First-principles data

r²SCAN gives YCu$_{4}$P$_{2}$ (space group P4$_{2}$/mnm) a net magnetic moment of 0.00 μB/atom.
r2SCAN+rVV10 gives Cd2Pb2SbP3 (space group C2) a net magnetic moment of 0.00 μB/atom.
r²SCAN gives Sn6GeO8 (space group F-43m) a net magnetic moment of 0.00 μB/atom.
HSE06 predicts that InAs has a net magnetic moment of 0.00 μB/atom.
r²SCAN gives Y2CoC (space group Cmcm) (remark: the magnetic order is undecided) a net magnetic moment of 0.00 μB/atom.
r²SCAN predicts that MgPd2Ag (space group Fm-3m) has a net magnetic moment of 0.00 μB/atom.
r2SCAN+U predicts that spinel MnO$_{2}$ has a net magnetic moment of 1.00 μB/atom.
r²SCAN predicts that KAgSn$_{3}$ (space group I4mm) has a net magnetic moment of 0.00 μB/atom.
r²SCAN predicts that Y$_{2}$Ru$_{3}$Ge$_{5}$ (space group Ibam) has a net magnetic moment of 0.00 μB/atom.
HSE06 predicts that Pb$_{15}$CdZr$_{16}$O$_{48}$ (space group Imm2) has a net magnetic moment of 0.00 μB/atom.
r2SCAN+rVV10 gives CuAu6Al2 (space group Fmmm) a net magnetic moment of 0.00 μB/atom.
r2SCAN+rVV10 predicts that Ba$_{2}$Zr$_{3}$S$_{8}$ (space group C2/m) has a net magnetic moment of 0.00 μB/atom.